compound; symmetry; method; ΔH_mix relative to In5P2As3 (C2) and In5Sb2As3 (C2) [meV per atom]
ordered InSb0.2P0.2As0.6; P1, #1; PET-MAD-S 1.6 (machine-learned potential); 5.788